- rutile SnO2 (space group P42/mnm), interstitial Fe, charge +2, 4 unpaired electrons, no free-carrier scattering, averaged over directions: PBEsol (partly with r2SCAN force constants) + T-matrix and Boltzmann transport (remark: the same calculation in r2SCAN missed its lab check on dopants that give free carriers; the defect's scattering is probably a little low; leaves out scattering by the defect's spin or reorientation) threshold defect concentration (lowering the lattice thermal conductivity at 300 K by 10%) 1.6e+19 cm⁻³, threshold defect concentration (lowering the lattice thermal conductivity at 300 K by 50%) 2.3e+20 cm⁻³
- diamond (C), Ar in an interstitial position (Ar_i), neutral: HSE06 (partly with r2SCAN force constants) + T-matrix and Boltzmann transport (remark: the same calculation in r2SCAN missed its lab check; from a small supercell, whose images affect the defect strongly) threshold defect concentration (lowering the lattice thermal conductivity at 300 K by 10%) 1.5e+18 cm⁻³, threshold defect concentration (lowering the lattice thermal conductivity at 300 K by 50%) 2.1e+19 cm⁻³